Relaxed structures from a DFT study of N on O's site near the interface of Al2O3 on GaN(0001)

They can include metastable forms and reference structures, such as a clean host or a free molecule. Learned potentials proposed many of the starting structures, and made any amorphous part.

A periodic cell (Al52Ga75H4N76O78, charge +1, net moment 2 μB), relaxed in r2SCAN:
285
Lattice="11.4785 0 0 -0.4415 11.47 0 -0.3313 -0.3754 23.6772" pbc="T T T"
N 7.858 5.501 0.043
N 0.792 10.091 0.038
N 8.737 2.462 0.111
N 2.523 4.009 0.077
N 10.949 4.791 0.123
N 6.536 0.176 0.231
N 0.333 1.691 0.189
N 4.747 6.267 0.171
N 6.961 8.557 0.153
N 3.902 9.367 0.188
N 1.682 7.066 0.251
N 10.041 7.836 0.296
N 9.152 10.893 0.286
Ga 5.156 1.487 0.667
Ga 2.156 2.198 0.694
Ga 7.35 3.742 0.669
Ga 4.308 4.471 0.745
Ga 2.542 10.63 0.738
Ga 8.297 0.737 0.846
Ga 10.472 3.014 0.762
Ga 1.221 5.246 0.794
Ga 9.573 6.008 0.799
Ga 6.553 6.754 0.769
Ga 3.479 7.576 0.813
Ga 0.34 8.361 0.828
Ga 5.666 9.832 0.82
Ga 10.964 11.341 0.792
Ga 8.681 9.088 0.883
N 5.185 1.445 2.663
N 2.112 2.205 2.67
N 10.503 2.976 2.719
N 7.396 3.733 2.675
N 4.307 4.493 2.712
N 1.228 5.267 2.74
N 6.531 6.791 2.732
N 2.541 10.625 2.707
N 10.955 11.378 2.738
N 8.288 0.696 2.776
N 9.613 6.019 2.753
N 3.437 7.566 2.754
N 0.355 8.334 2.767
N 8.724 9.095 2.809
N 5.649 9.859 2.761
Ga 3.433 0.939 3.337
Ga 5.641 3.218 3.328
Ga 6.509 0.189 3.363
Ga 0.355 1.701 3.354
Ga 8.729 2.488 3.366
Ga 2.549 3.978 3.355
Ga 10.944 4.752 3.382
Ga 7.842 5.501 3.357
Ga 4.764 6.275 3.353
Ga 1.674 7.046 3.389
Ga 10.06 7.806 3.386
Ga 6.958 8.572 3.402
Ga 3.871 9.36 3.366
Ga 0.797 10.115 3.397
Ga 9.181 10.888 3.393
N 6.519 0.185 5.315
N 3.425 0.939 5.299
N 0.349 1.697 5.315
N 8.742 2.473 5.324
N 5.645 3.227 5.292
N 2.541 3.986 5.316
N 10.944 4.752 5.338
N 7.851 5.519 5.311
N 4.761 6.292 5.309
N 1.665 7.044 5.339
N 10.064 7.81 5.339
N 6.968 8.591 5.346
N 3.868 9.36 5.32
N 0.785 10.109 5.343
N 9.187 10.885 5.343
Ga 5.186 1.452 5.946
Ga 4.314 4.503 5.926
Ga 6.531 6.799 5.95
Ga 3.433 7.571 5.949
Ga 11.391 -0.079 5.99
Ga 8.289 0.686 5.96
Ga 2.104 2.205 5.973
Ga 10.509 2.967 5.978
Ga 7.407 3.742 5.951
Ga 1.225 5.263 5.986
Ga 9.612 6.028 5.966
Ga 0.345 8.325 5.987
Ga 8.746 9.096 5.973
Ga 5.635 9.874 5.958
Ga 2.545 10.633 5.972
N -0.069 -0.092 7.944
N 8.297 0.671 7.911
N 5.179 1.451 7.891
N 2.102 2.202 7.933
N 10.523 2.954 7.938
N 7.419 3.741 7.899
N 4.317 4.513 7.869
N 9.613 6.022 7.916
N 6.547 6.815 7.892
N 3.434 7.574 7.895
N 0.354 8.314 7.938
N 8.77 9.093 7.921
N 5.636 9.883 7.904
N 2.538 10.63 7.919
N 1.222 5.258 7.953
Ga 8.744 2.452 8.544
Ga 5.641 3.234 8.505
Ga 2.577 3.979 8.549
Ga 4.777 6.3 8.492
Ga 6.985 8.616 8.52
Ga 3.869 9.362 8.542
Ga 6.518 0.203 8.557
Ga 3.429 0.931 8.585
Ga 0.355 1.671 8.632
Ga 10.913 4.749 8.584
Ga 7.85 5.528 8.562
Ga 1.686 7.053 8.574
Ga 10.073 7.789 8.588
Ga 0.796 10.085 8.614
Ga 9.201 10.881 8.581
N 5.638 3.256 10.427
N 4.793 6.323 10.412
N 6.995 8.67 10.447
N 6.493 0.252 10.5
N 3.405 0.929 10.535
N 8.745 2.454 10.477
N 2.607 3.978 10.508
N 7.82 5.535 10.52
N 1.71 7.028 10.541
N 10.075 7.758 10.536
N 3.857 9.377 10.478
N 9.225 10.892 10.522
N 0.352 1.645 10.619
N 10.884 4.748 10.554
N 0.806 10.031 10.57
Ga 1.23 5.224 11.019
Ga 10.478 2.934 11.148
Ga 7.396 3.722 11.053
Ga 4.383 4.56 11.073
Ga 6.52 6.874 11.084
Ga 3.494 7.588 11.09
Ga 8.778 9.118 11.099
Ga 5.636 9.927 11.066
Ga 8.284 0.674 11.182
Ga 5.15 1.525 11.172
Ga 2.128 2.216 11.211
Ga 2.541 10.618 11.211
Ga 9.542 6.024 11.274
Ga 0.354 8.25 11.258
Ga -0.505 11.288 11.302
H 8.318 0.61 12.714
O 1.106 5.001 12.846
O 6.606 7.392 12.844
O 4.792 1.942 12.941
O 7.32 3.368 12.871
O 4.791 4.781 12.909
O 3.892 7.508 12.887
O 9.066 8.998 12.928
O 5.339 10.003 12.876
O 1.834 2.429 13.048
O 10.391 2.994 13.08
O 9.073 6.153 13.13
O -0.256 10.785 13.103
O 2.56 10.84 13.088
N 0.215 7.903 13.188
Al 5.609 3.31 13.747
Al 8.162 7.692 13.686
Al 0.504 3.565 13.8
Al 5.307 8.391 13.815
Al 8.723 2.903 13.89
Al 4.052 6.065 13.918
Al 4.168 10.901 13.94
Al 0.865 6.324 13.988
Al 10.556 9.279 14.077
Al 1.143 11.181 14.316
Al 2.852 2.41 14.527
O 8.651 1.333 14.753
O -0.293 5.201 14.839
O 2.463 6.168 14.77
Al 9.337 5.737 14.925
O 6.963 8.638 14.863
O 5.535 0.477 15.013
O 4.126 3.607 14.991
O 4.252 9.428 14.971
O 5.093 6.869 15.061
O 9.591 7.624 15.113
O 0.418 0.801 15.205
O 3.048 0.75 15.211
O 6.651 2.979 15.225
O 8.964 4.022 15.183
O 0.72 9.659 15.228
O 9.438 10.267 15.235
Al 10.143 0.526 15.388
O 1.372 3.148 15.36
Al 7.022 1.179 15.597
O 7.523 5.945 15.666
Al 7.954 9.653 15.957
Al 6.502 7.328 16.135
Al 7.451 4.226 16.292
Al 4.499 0.848 16.502
Al 2.439 6.504 16.511
Al -0.15 5.083 16.643
O 7.251 11.108 16.57
Al 0.628 1.999 16.653
Al 4.335 3.969 16.726
Al 4.074 9.172 16.662
O 0.748 6.537 16.842
O 2.594 8.228 16.84
O 10.318 1.482 16.851
Al 0.974 9.093 16.88
O 9.736 5.832 16.969
Al 9.602 7.616 17.024
O 7.956 8.287 17.101
O 6.141 1.454 17.212
O 3.802 2.373 17.275
O 5.911 4.528 17.368
O 3.218 5.216 17.424
O 5.322 8.061 17.354
O 10.76 8.905 17.426
O 0.029 3.584 17.522
O 3.976 10.764 17.463
O 8.494 3.832 17.777
Al 9.528 2.463 18.048
Al 7.131 0.377 18.089
O 1.511 1.41 18.135
O 1.548 9.857 18.469
Al 9.052 5.37 18.703
O 8.478 1.191 18.777
Al 3.28 2.32 18.963
O 9.688 7.231 19.008
Al 5.065 7.683 19.068
Al 10.266 9.313 19.109
Al 1.528 -0.02 19.207
Al 5.881 4.641 19.195
O 5.899 10.798 19.259
O -0.636 11.031 19.301
Al 0.304 3.477 19.392
O 2.131 3.683 19.372
Al 2.918 5.328 19.378
O 4.639 6.017 19.427
O 1.657 6.648 19.445
O 3.738 8.818 19.432
O 8.679 10.129 19.365
Al 4.086 10.658 19.365
O 10.551 2.209 19.506
O 10.694 4.966 19.466
O 3.39 0.607 19.607
Al 1.933 8.452 19.648
Al 9.857 0.506 19.686
O 4.8 3.273 19.668
O 7.523 5.214 19.708
Al -0.208 6.676 19.826
O 6.492 8.098 19.943
Al 7.108 9.691 19.868
O 0.104 8.513 20.081
O 1.573 -0.279 21.139
O 6.723 2.084 21.349
O 0.526 3.623 21.318
O 3.031 5.15 21.308
O 3.972 10.625 21.332
O 9.322 0.635 21.42
Al 5.231 2.941 21.544
O 5.797 4.771 21.538
O 2.03 8.647 21.473
O 3.401 2.29 21.559
O 8.952 3.862 21.584
Al 7.593 5.134 21.644
O 10.782 6.327 21.568
O 7.236 9.762 21.641
Al 3.159 0.461 21.672
O 8.015 6.922 21.731
O 4.825 7.645 21.75
O 10.022 9.267 21.751
Al 0.468 9.593 21.762
Al 8.341 2.136 21.896
Al 2.229 3.647 21.857
Al 10.599 4.525 21.911
Al 6.626 8.072 21.886
Al 4.472 5.9 21.981
Al 3.657 9.005 22.006
Al 9.622 7.531 22.145
Al 8.759 10.481 22.142
H -0.02 1.296 22.845
H 6.239 -0.228 22.887
H 1.349 6.718 22.908
N 3.089 0.514 23.653
N 5.257 2.868 23.653

A periodic cell (Al52Ga75H4N76O78, charge +2, net moment 1 μB), relaxed in r2SCAN:
285
Lattice="11.4785 0 0 -0.4415 11.47 0 -0.3313 -0.3754 23.6772" pbc="T T T"
N 7.859 5.505 0.042
N 8.738 2.465 0.108
N 2.523 4.012 0.064
N 0.797 10.094 0.053
N 6.538 0.18 0.232
N 0.332 1.697 0.195
N 10.948 4.793 0.159
N 4.751 6.27 0.182
N 6.966 8.565 0.16
N 3.906 9.367 0.207
N 1.682 7.068 0.263
N 10.045 7.841 0.308
N 9.159 10.902 0.294
Ga 5.156 1.49 0.67
Ga 2.155 2.205 0.697
Ga 7.351 3.745 0.676
Ga 4.308 4.47 0.747
Ga 10.468 3.011 0.782
Ga 1.231 5.248 0.808
Ga 9.567 6.016 0.822
Ga 6.556 6.761 0.782
Ga 3.479 7.576 0.83
Ga 0.342 8.364 0.848
Ga 5.671 9.839 0.834
Ga 2.546 10.634 0.756
Ga 10.969 11.348 0.809
Ga 8.295 0.742 0.851
Ga 8.684 9.098 0.895
N 5.178 1.458 2.661
N 2.104 2.219 2.669
N 10.491 2.986 2.729
N 7.387 3.744 2.675
N 4.3 4.501 2.711
N 6.524 6.801 2.739
N 2.534 10.638 2.718
N 8.278 0.71 2.778
N 1.223 5.277 2.751
N 9.601 6.032 2.768
N 3.43 7.574 2.766
N 0.347 8.344 2.783
N 8.716 9.106 2.818
N 5.644 9.871 2.768
N 10.948 11.391 2.75
Ga 3.425 0.957 3.335
Ga 5.632 3.23 3.33
Ga 6.499 0.203 3.363
Ga 0.348 1.718 3.354
Ga 8.715 2.501 3.371
Ga 2.544 3.99 3.358
Ga 10.934 4.764 3.382
Ga 7.829 5.511 3.364
Ga 4.756 6.282 3.355
Ga 1.666 7.057 3.396
Ga 10.049 7.819 3.396
Ga 6.947 8.582 3.406
Ga 3.865 9.371 3.365
Ga 0.789 10.128 3.403
Ga 9.167 10.904 3.392
N 6.502 0.204 5.316
N 3.412 0.964 5.299
N 0.335 1.722 5.315
N 8.724 2.491 5.332
N 5.63 3.245 5.297
N 2.53 4.003 5.321
N 10.929 4.768 5.34
N 7.832 5.532 5.319
N 4.748 6.303 5.313
N 3.857 9.375 5.319
N 9.162 10.904 5.343
N 1.651 7.062 5.353
N 10.047 7.826 5.357
N 6.948 8.604 5.352
N 0.77 10.127 5.355
Ga 5.175 1.471 5.941
Ga 4.302 4.516 5.927
Ga 6.515 6.81 5.948
Ga 3.428 7.586 5.932
Ga 5.621 9.894 5.949
Ga 2.543 10.656 5.945
Ga 11.366 -0.051 5.959
Ga 8.267 0.706 5.956
Ga 2.091 2.225 5.967
Ga 10.49 2.986 5.971
Ga 7.389 3.755 5.955
Ga 1.21 5.272 5.97
Ga 9.593 6.033 5.953
Ga 0.331 8.341 5.974
Ga 8.721 9.117 5.957
N -0.114 -0.048 7.918
N 8.266 0.698 7.918
N 5.161 1.478 7.894
N 2.077 2.233 7.94
N 10.494 2.986 7.941
N 7.391 3.76 7.914
N 4.293 4.533 7.882
N 9.583 6.029 7.916
N 6.521 6.831 7.901
N 3.422 7.597 7.89
N 8.726 9.121 7.921
N 5.61 9.912 7.904
N 2.533 10.665 7.899
N 1.195 5.279 7.951
N 0.328 8.343 7.969
Ga 8.717 2.478 8.541
Ga 5.613 3.254 8.509
Ga 2.549 4.014 8.545
Ga 4.752 6.318 8.489
Ga 1.688 7.056 8.508
Ga 10.005 7.802 8.509
Ga 6.934 8.637 8.501
Ga 3.849 9.387 8.521
Ga 0.778 10.17 8.504
Ga 6.489 0.23 8.557
Ga 3.413 0.969 8.56
Ga 0.321 1.709 8.602
Ga 10.892 4.772 8.58
Ga 7.816 5.543 8.558
Ga 9.164 10.914 8.552
N 5.603 3.271 10.448
N 4.746 6.346 10.423
N 6.932 8.683 10.444
N 6.457 0.281 10.518
N 3.376 0.966 10.523
N 8.724 2.479 10.487
N 2.562 4.041 10.521
N 7.791 5.556 10.534
N 1.685 7.07 10.548
N 10.021 7.776 10.518
N 3.827 9.398 10.467
N 0.78 10.134 10.493
N 9.185 10.908 10.511
N 0.313 1.669 10.609
N 10.869 4.776 10.569
Ga 0.32 8.339 10.755
Ga 8.703 9.136 11.02
Ga 2.091 2.258 11.148
Ga 7.369 3.735 11.055
Ga 4.356 4.58 11.071
Ga 1.194 5.275 11.066
Ga 6.477 6.886 11.07
Ga 3.479 7.624 11.103
Ga 5.595 9.959 11.076
Ga 2.532 10.649 11.15
Ga -0.112 -0.143 11.245
Ga 8.25 0.702 11.181
Ga 5.109 1.546 11.179
Ga 10.455 2.96 11.15
Ga 9.518 6.018 11.273
H 8.324 0.609 12.714
O 7.304 3.334 12.875
O 4.805 4.767 12.918
O 1.021 5.219 12.917
O 6.511 7.37 12.854
O 3.828 7.521 12.922
O 8.934 8.942 12.863
O 5.264 10.043 12.889
O 4.694 1.94 12.99
O 1.832 2.529 12.978
O 2.497 10.789 13.031
O 10.412 3.031 13.097
O 9.07 6.148 13.142
O -0.308 10.719 13.1
Al 8.062 7.621 13.682
Al 5.616 3.295 13.763
Al 0.528 3.636 13.808
Al 5.241 8.447 13.828
Al 8.734 2.914 13.893
Al 4.11 6.065 13.906
Al 10.248 9.359 13.952
Al 4.094 10.981 13.976
N 0.398 8.275 14.219
Al 1.153 11.156 14.225
Al 0.941 6.362 14.287
Al 2.944 2.362 14.389
O 8.692 1.342 14.766
O 2.578 6.04 14.837
O -0.252 5.18 14.949
Al 9.355 5.742 14.946
O 6.922 8.653 14.858
O 5.579 0.484 15.035
O 4.165 3.549 15.011
O 4.202 9.473 14.994
O 3.118 0.658 15.078
O 5.07 6.894 15.102
O 9.52 7.65 15.085
O 0.954 9.23 15.099
O 6.679 2.979 15.234
O 8.954 4.047 15.175
O 9.399 10.289 15.229
O 0.493 0.568 15.322
O 1.418 3.018 15.287
Al 10.178 0.547 15.425
Al 7.06 1.197 15.614
O 7.526 5.97 15.68
Al 7.901 9.669 15.952
Al 6.489 7.341 16.152
Al 7.458 4.237 16.297
Al 4.563 0.836 16.533
Al 2.639 6.447 16.541
O 7.273 11.133 16.585
Al 0.726 2.009 16.664
Al 4.372 3.89 16.747
O 0.854 6.691 16.703
Al 4.135 9.199 16.695
O 10.391 1.623 16.785
Al -0.097 5.169 16.752
O 2.759 8.142 16.906
O 9.776 5.888 16.958
Al 9.55 7.651 17.032
Al 1.03 8.681 16.981
O 7.934 8.323 17.099
O 6.185 1.477 17.234
O 3.812 2.309 17.289
O 5.932 4.509 17.378
O 5.372 8.088 17.388
O 10.779 8.883 17.37
O 0.243 3.656 17.52
O 3.232 5.113 17.468
O 4.024 10.772 17.499
O 8.545 3.867 17.764
Al 9.536 2.472 18.043
Al 7.155 0.386 18.115
O 1.564 1.371 18.133
O 1.554 9.734 18.432
O 8.538 1.181 18.746
Al 9.056 5.394 18.717
Al 3.295 2.284 18.994
O 9.687 7.264 18.998
Al 5.091 7.69 19.101
Al 10.301 9.312 19.091
Al 1.578 -0.089 19.163
Al 5.893 4.642 19.221
O -0.599 11.025 19.244
O 8.716 10.129 19.345
O 5.944 10.803 19.286
Al 0.338 3.507 19.401
O 2.162 3.647 19.44
O 10.735 5.011 19.369
Al 2.951 5.294 19.417
O 4.652 6.021 19.409
O 1.664 6.63 19.406
Al 4.139 10.65 19.424
O 10.595 2.229 19.462
O 3.767 8.823 19.47
O 3.41 0.56 19.609
Al 9.911 0.51 19.683
O 4.807 3.268 19.664
O 7.54 5.222 19.707
Al 1.97 8.426 19.698
Al -0.211 6.685 19.856
Al 7.157 9.684 19.879
O 6.526 8.099 19.954
O 0.12 8.497 20.085
O 1.594 -0.324 21.114
O 6.744 2.089 21.322
O 0.515 3.663 21.314
O 3.049 5.159 21.314
O 9.357 0.643 21.405
O 3.993 10.618 21.361
O 3.405 2.273 21.543
O 5.807 4.774 21.517
O 2.044 8.616 21.502
Al 5.245 2.931 21.56
O 8.969 3.866 21.577
O 10.76 6.309 21.563
O 7.272 9.765 21.645
Al 3.159 0.446 21.69
Al 7.604 5.139 21.668
O 8.025 6.925 21.737
O 4.843 7.642 21.749
Al 2.233 3.644 21.843
O 10.043 9.268 21.754
Al 0.481 9.583 21.794
Al 8.353 2.138 21.902
Al 6.643 8.081 21.906
Al 10.598 4.521 21.978
Al 4.488 5.9 22.007
Al 3.673 8.996 22.037
Al 9.624 7.537 22.165
Al 8.787 10.493 22.156
H 6.241 -0.229 22.888
H -0.031 1.3 22.851
H 1.355 6.723 22.92
N 5.26 2.87 23.64
N 3.085 0.514 23.654

A periodic cell (Al52Ga75H4N76O78, net moment 1 μB), relaxed in r2SCAN:
285
Lattice="11.4785 0 0 -0.4415 11.47 0 -0.3313 -0.3754 23.6772" pbc="T T T"
N 7.861 5.507 0.038
N 0.793 10.099 0.033
N 8.737 2.464 0.105
N 2.525 4.009 0.094
N 10.951 4.798 0.117
N 6.964 8.563 0.15
N 6.539 0.181 0.232
N 0.336 1.697 0.189
N 4.753 6.273 0.161
N 1.686 7.07 0.248
N 3.907 9.375 0.193
N 10.047 7.843 0.282
N 9.155 10.895 0.284
Ga 5.16 1.493 0.677
Ga 2.159 2.198 0.707
Ga 7.355 3.746 0.673
Ga 4.316 4.477 0.75
Ga 2.544 10.634 0.745
Ga 8.3 0.741 0.848
Ga 10.472 3.02 0.759
Ga 1.221 5.251 0.798
Ga 9.576 6.015 0.797
Ga 6.556 6.759 0.77
Ga 3.484 7.579 0.812
Ga 0.343 8.367 0.826
Ga 5.672 9.837 0.828
Ga 10.966 11.347 0.795
Ga 8.686 9.09 0.882
N 5.185 1.451 2.668
N 2.112 2.209 2.675
N 10.5 2.981 2.714
N 7.396 3.738 2.675
N 4.309 4.499 2.713
N 1.226 5.272 2.741
N 9.61 6.025 2.747
N 6.53 6.797 2.731
N 2.54 10.632 2.709
N 10.952 11.385 2.738
N 8.286 0.701 2.776
N 3.437 7.571 2.751
N 0.353 8.341 2.763
N 8.721 9.1 2.805
N 5.649 9.865 2.763
Ga 3.432 0.945 3.345
Ga 5.641 3.224 3.335
Ga 6.507 0.194 3.37
Ga 0.352 1.709 3.355
Ga 8.726 2.494 3.368
Ga 2.55 3.985 3.355
Ga 10.938 4.758 3.378
Ga 7.839 5.508 3.358
Ga 4.763 6.281 3.356
Ga 1.672 7.053 3.387
Ga 10.056 7.812 3.383
Ga 6.954 8.578 3.405
Ga 3.869 9.366 3.369
Ga 0.795 10.124 3.398
Ga 9.177 10.894 3.394
N 6.514 0.187 5.322
N 3.424 0.944 5.306
N 0.347 1.705 5.314
N 8.738 2.475 5.327
N 5.643 3.23 5.298
N 2.542 3.989 5.314
N 10.937 4.755 5.331
N 7.845 5.523 5.312
N 4.758 6.296 5.31
N 1.661 7.05 5.335
N 10.055 7.815 5.332
N 6.96 8.595 5.349
N 3.864 9.365 5.321
N 0.783 10.12 5.342
N 9.18 10.89 5.343
Ga 4.314 4.507 5.928
Ga 3.431 7.574 5.943
Ga 11.386 -0.07 5.985
Ga 8.283 0.688 5.965
Ga 5.184 1.454 5.954
Ga 2.104 2.209 5.974
Ga 10.507 2.97 5.976
Ga 7.406 3.744 5.953
Ga 1.221 5.261 5.971
Ga 9.608 6.03 5.959
Ga 6.528 6.801 5.95
Ga 0.337 8.333 5.969
Ga 8.74 9.101 5.968
Ga 5.628 9.876 5.966
Ga 2.546 10.638 5.975
N -0.083 -0.075 7.939
N 8.281 0.673 7.92
N 5.172 1.455 7.904
N 2.098 2.211 7.937
N 10.517 2.958 7.938
N 7.416 3.744 7.905
N 4.316 4.52 7.876
N 1.211 5.255 7.935
N 9.604 6.026 7.911
N 6.538 6.819 7.897
N 3.422 7.577 7.891
N 0.333 8.332 7.917
N 8.755 9.101 7.918
N 5.619 9.884 7.92
N 2.538 10.639 7.928
Ga 8.741 2.454 8.543
Ga 5.636 3.238 8.505
Ga 2.57 3.991 8.545
Ga 4.765 6.311 8.49
Ga 1.657 7.058 8.523
Ga 6.973 8.622 8.517
Ga 6.503 0.204 8.57
Ga 3.419 0.946 8.596
Ga 0.352 1.684 8.632
Ga 10.903 4.754 8.573
Ga 7.841 5.535 8.557
Ga 10.056 7.798 8.567
Ga 3.85 9.358 8.551
Ga 0.783 10.105 8.585
Ga 9.19 10.888 8.573
N 5.641 3.254 10.431
N 4.779 6.339 10.424
N 6.471 0.238 10.529
N 8.752 2.449 10.481
N 2.607 4.003 10.509
N 7.812 5.54 10.524
N 1.647 7.036 10.468
N 10.05 7.767 10.519
N 6.983 8.669 10.452
N 3.826 9.343 10.513
N 0.791 10.067 10.539
N 9.213 10.895 10.52
N 3.392 0.948 10.559
N 0.358 1.661 10.631
N 10.874 4.75 10.55
Ga 7.407 3.719 11.038
Ga 1.211 5.235 10.998
Ga 4.393 4.567 11.072
Ga 6.512 6.876 11.08
Ga 3.42 7.532 11.055
Ga 8.766 9.121 11.092
Ga 5.614 9.902 11.069
Ga 8.277 0.669 11.18
Ga 5.141 1.532 11.184
Ga 2.121 2.255 11.243
Ga 10.488 2.942 11.158
Ga 0.325 8.29 11.178
Ga 2.523 10.627 11.197
Ga -0.075 -0.165 11.285
Ga 9.542 6.029 11.267
H 8.321 0.593 12.714
O 6.548 7.418 12.849
O 7.377 3.324 12.86
O 4.941 4.787 12.873
O 1.147 5.213 12.852
O 3.315 7.103 12.896
O 9.05 8.974 12.925
O 5.263 9.912 12.887
O 4.803 1.975 12.966
O 1.858 2.623 13.068
O 10.441 3.068 13.078
O 9.036 6.141 13.115
N 0.348 8.055 13.128
O -0.273 10.802 13.096
O 2.537 10.847 13.087
Al 1.63 6.762 13.565
Al 5.708 3.318 13.686
Al 8.155 7.659 13.689
Al 8.802 2.901 13.857
Al 0.505 3.822 13.883
Al 5.393 8.41 13.929
Al 4.13 10.871 13.951
Al 4.079 5.797 14.093
Al 10.551 9.265 14.05
Al 1.126 11.225 14.293
Al 2.844 2.521 14.551
O 8.659 1.35 14.751
O -0.346 5.092 14.9
Al 9.4 5.71 14.887
O 6.978 8.652 14.888
O 5.558 0.412 15
O 4.074 3.89 14.969
O 2.484 6.114 14.966
O 5.113 6.894 14.995
O 4.192 9.377 14.979
O 9.618 7.623 15.097
O 0.414 0.85 15.165
O 3.076 0.828 15.177
O 8.886 4.014 15.159
O 0.756 9.734 15.25
O 9.456 10.263 15.219
O 6.555 2.977 15.251
Al 10.149 0.522 15.374
O 1.394 3.192 15.428
Al 7.022 1.178 15.584
O 7.505 5.953 15.633
Al 7.992 9.651 15.979
Al 6.519 7.318 16.16
Al 7.445 4.234 16.281
Al 4.509 0.842 16.476
Al 0.622 1.992 16.639
Al -0.207 5.015 16.646
O 7.283 11.112 16.567
Al 4.349 4.032 16.748
Al 2.304 6.456 16.662
Al 4.012 9.126 16.683
O 10.331 1.394 16.877
O 2.504 8.206 16.88
Al 0.967 9.207 16.906
O 9.677 5.81 16.968
Al 9.633 7.593 17.02
O 7.973 8.271 17.103
O 6.136 1.424 17.201
O 3.826 2.409 17.209
O 0.672 6.388 17.152
O 5.294 8.026 17.344
O 5.925 4.576 17.384
O 10.766 8.919 17.417
O 3.951 10.75 17.434
O -0.09 3.509 17.546
O 3.242 5.231 17.514
O 8.484 3.801 17.774
Al 9.588 2.47 18.035
Al 7.158 0.385 18.084
O 1.542 1.405 18.105
O 1.565 9.899 18.494
Al 9.046 5.353 18.694
O 8.491 1.21 18.777
Al 3.261 2.325 18.9
O 9.708 7.241 18.996
Al 5.066 7.682 19.078
Al 10.262 9.296 19.114
Al 1.525 0.005 19.227
Al 5.889 4.651 19.219
O 5.898 10.802 19.236
O 8.674 10.13 19.345
Al 4.082 10.672 19.347
O -0.633 11.021 19.311
Al 0.292 3.472 19.419
O 2.111 3.67 19.356
Al 2.941 5.305 19.424
O 3.746 8.83 19.407
O 10.571 2.182 19.537
O 10.68 4.952 19.481
O 4.659 6.027 19.486
O 1.716 6.649 19.531
O 3.403 0.632 19.59
O 4.775 3.29 19.648
Al 9.856 0.5 19.683
O 7.534 5.217 19.712
Al 1.946 8.458 19.657
Al -0.174 6.664 19.781
O 6.5 8.107 19.933
Al 7.106 9.702 19.865
O 0.124 8.51 20.062
O 1.579 -0.25 21.143
O 6.72 2.089 21.334
O 0.535 3.629 21.331
O 3.053 5.115 21.327
O 3.977 10.637 21.319
O 9.312 0.63 21.416
Al 5.226 2.941 21.548
O 5.809 4.765 21.529
O 10.796 6.335 21.547
O 2.041 8.686 21.474
O 3.412 2.29 21.578
O 8.956 3.862 21.585
O 7.237 9.769 21.635
Al 3.171 0.472 21.683
Al 7.604 5.137 21.653
O 8.022 6.93 21.725
O 4.829 7.66 21.745
O 10.027 9.274 21.728
Al 0.474 9.611 21.76
Al 8.338 2.137 21.89
Al 2.232 3.634 21.887
Al 10.603 4.538 21.906
Al 6.633 8.079 21.889
Al 4.486 5.904 21.971
Al 3.667 9.023 22.018
Al 9.637 7.533 22.129
Al 8.761 10.483 22.144
H -0.012 1.301 22.845
H 6.243 -0.222 22.888
H 1.347 6.718 22.904
N 3.094 0.516 23.658
N 5.262 2.872 23.653
